clean (110) InP, reaction PH2C(CH3)3(g) → PHC(CH3)3* + H* (dissociative adsorption; PHC(CH3)3 goes to the In atom and H to the P atom) at two bonded surface atoms (bare In and bare P), simulation box cross-sectional area: 1.47 nm2 by transition-state theory on HSE06-D3(BJ)//r2SCAN+rVV10 (remark: r2SCAN+rVV10 missed its lab check on barriers) => log10(k$_{f}$/s⁻¹) at 400 °C starting from the adsorbed pre-reaction complex 3.2, log10(k$_{f}$/s⁻¹) at 550 °C starting from the adsorbed pre-reaction complex 5.0, log10(k$_{f}$/s⁻¹) at 700 °C starting from the adsorbed pre-reaction complex 6.2
(0001) face of beta-Si$_{3}$N$_{4}$ carrying 6.0 NH$_{2}$ and 6.0 NH groups per square nanometer, etch step (*N)2(*NH)SiF + HCl(g) + NH3(g) → (*N)2SiClF···*NH2 + NH3(g) (HCl adding across the Si-N back bond (to *NH), with NH3 as the proton's relay), simulation box with 1.50 nm² in-plane area by transition-state theory on HSE06-D3(BJ)//r2SCAN+rVV10 with a ωB97M-V cluster correction (remark: r2SCAN+rVV10 missed its lab check on barriers; a higher saddle may lie on the way; the saddle covers only a later part of the step) => base-10 logarithm of the rate constant k (s⁻¹) for crossing the activation barrier from the initial state of the reaction path at 25 °C -30.0, base-10 logarithm of the rate constant k (s⁻¹) for crossing the activation barrier from the initial state of the reaction path at 250 °C -11.8, base-10 logarithm of the rate constant k (s⁻¹) for crossing the activation barrier from the initial state of the reaction path at 600 °C -2.0
α-Al$_{2}$O$_{3}$(0001), hydroxylated, 15.3 bridging OH groups/nm², reaction O-H* + AlMe2Cl → O-AlMeCl* + CH4 (first ligand exchange), slab model with a 1.37 nm² lateral cell by transition-state theory on ωB97M-V//r2SCAN+rVV10 (remark: r2SCAN+rVV10 missed its lab check on barriers) => lg(k/s⁻¹), adsorbed state → TS, at 100 °C 3.5, lg(k/s⁻¹), adsorbed state → TS, at 200 °C 5.4, lg(k/s⁻¹), adsorbed state → TS, at 300 °C 6.7, lg(k/s⁻¹), adsorbed state → TS, at 400 °C 7.5
β2(2×4) reconstruction of otherwise bare GaAs(001), reaction CH3* + H* → CH4(g) (recombinative desorption) at a threefold atom at the trench's edge and the dimer atom that it bears (Ga-CH3 and As-H), slab model with a 2.55 nm² lateral cell by transition-state theory on RPBE//r2SCAN+rVV10 (remark: r2SCAN+rVV10 missed its lab check on barriers; a higher saddle may lie on the way; the surface rearranged as it relaxed) => log10 of the rate constant in s⁻¹ at 400 °C 1.4, log10 of the rate constant in s⁻¹ at 550 °C 3.5, log10 of the rate constant in s⁻¹ at 700 °C 5.1